Simulation summary

lone Ta adatom on stepped Pt(111) at the B step (triangular microfacet)
functional: transition-state theory on RPBE with PBEsol's prefactor
remark: the same calculation in r2SCAN+rVV10 missed its lab check on barriers; the adatom is metastable, as it's lower once it enters or rearranges the surface; the program warned about an electronic state; the prefactor is assumed, and may be tenfold off; only a scale, as the barrier is under 3 kT
exchange-mediated step-descent rate per path, 100 °C: 2.2e+11 s⁻¹
exchange-mediated step-descent rate per path, 250 °C: 4.7e+11 s⁻¹
exchange-mediated step-descent rate per path, 400 °C: 7.2e+11 s⁻¹

single niobium adatom at an A-type step, with its square microfacet, on Cu(111)
functional: transition-state theory on PBEsol with r2SCAN+rVV10's prefactor
remark: the same calculation in r2SCAN+rVV10 missed its lab check on barriers; the adatom is metastable, as it's lower once it enters or rearranges the surface; the prefactor is assumed, and may be tenfold off; only a scale, as the barrier is under 3 kT
exchange-mediated step-descent rate per path, 250 °C: 1.1e+11 s⁻¹
exchange-mediated step-descent rate per path, 400 °C: 1.9e+11 s⁻¹